## tetragonal La2Pd3PtSn4 in P-4m2
r²SCAN results
wavelength (dip in reflectance): 460 nm
reflectance (dip in reflectance): 32 %

## hexagonal LuPtIn in P-62m
r²SCAN results
wavelength (dip in reflectance): 670 nm
reflectance (dip in reflectance): 44 %